Crystal, Symmetry, System, Theory, Remark, "Activation energy of diffusion, formation plus migration (in the basal plane, stoichiometric crystal at 300 °C) [eV]"
MoSi2, I4/mmm, interstitial Si, DFT-r2SCAN, this method missed its lab check on diffusion in compounds; may not be converged with the cell's size, 5.43